Calculated properties

Task: estimate the Stillinger-Weber (force field) result for Cd3SSe2 [P6_3mc, hexagonal].
Answer: V/N 27 Å³/atom

Q: What does EAM (force field) give for Al6CoCu3 [P3m1, trigonal]?
A: The V/N is 16 Å³/atom.

Task: estimate the DFT (PBEsol) result for Sr5O4 [I4/m].
Answer: V/N 20 Å³/atom

Q: What does MACE-MPA-0 (machine-learned potential) give for Au2SbTe [R-3m, rhombohedral]?
A: The V/N is 24 Å³/atom.

Task: estimate the HSE06 hybrid DFT result for MgPbSSe [P2/m, monoclinic].
Answer: V/N 23 Å³/atom

Task: estimate the DFT-LDA result for AgAuBa2Mg4Si2 [Amm2, orthorhombic].
Answer: V/N 24 Å³/atom

Q: What does PET-OMat-S (machine-learned potential) give for Y4Sb2PBi [P4/mmm]?
A: The V/N is 29 Å³/atom.

Task: estimate the r2SCAN meta-GGA result for O5RuW [Pmma, orthorhombic].
Answer: V/N 13 Å³/atom